Simulation summary

With PBE0-D3(BJ)//ωB97X-D3(BJ), we obtain for the dissociative attachment process e + CHF=CF → F⁻ + CHFC in the gas phase (parent molecule: 1,2-difluorovinyl radical) (remark: not checked against measurements) a thermochemical reaction threshold ΔE(0 K) of 1.41 eV.
Calculations on the GeFCl2 + F⁺ + 2e⁻ channel in the electron ionization of gas-phase GeF2Cl2 with CCSD(T)//ωB97X-D3(BJ) (remark: not checked against measurements) yield a thermochemical reaction threshold ΔE(0 K) of 22.63 eV.